DFT results

tetracyanoethylene (P21/c) (+1.6% biaxial strain in the (010) plane, other dimensions held) was studied in PBEsol+D3(BJ) (remark: doubtful), where its hole conductivity effective mass (directional harmonic mean) equals 2.403 mₑ.
Cs2SiS3 (C2/m) (+2% uniaxial strain along [100]) was studied in HSE06 (remark: doubtful), where its hole conductivity effective mass (directional harmonic mean) equals 2.394 mₑ.
Cu2HgSiSeS2Te (Cm) was studied in r²SCAN+D3(BJ)+SOC (remark: doubtful), where its hole conductivity effective mass (directional harmonic mean) equals 0.828 mₑ.
Ga2AlP3 (Cm) (+1% biaxial strain in the (010) plane) was studied in PBEsol+D3(BJ), where its hole conductivity effective mass (directional harmonic mean) equals 0.298 mₑ.